First-principles data

NaCmTiO4 (#129) was studied in HSE06, where its computed energy band gap equals 3.5 eV.
Hf3NbC2N2 (#166) was studied in r2SCAN, where its computed energy band gap equals 0.0 eV.
CsRbCuF4 (cesium rubidium copper fluoride) (#63) was studied in HSE06, where its computed energy band gap equals 3.7 eV.
Ba3AlS4Cl (Pnma) was studied in HSE06, where its computed energy band gap equals 4.2 eV.